DFT results

compound & case & functional & shortest distance from the molecule's I to an inhibitor's H [Å] & vertical distance of the precursor's Ti above the undisturbed layer's highest heavy atom [Å] & net QTAIM (Bader) charge of the adsorbed species [e] \\
\hline
bare Cu(111) surface & TiI4 adsorbed on a full inhibitor layer of butanethiol (bound by BuSH → C4H9S* + ½ H2; 6.1 per nm²), supercell area of 1.48 nm² & r²SCAN+rVV10 & 3.27 & 4.2 & -0.28 \\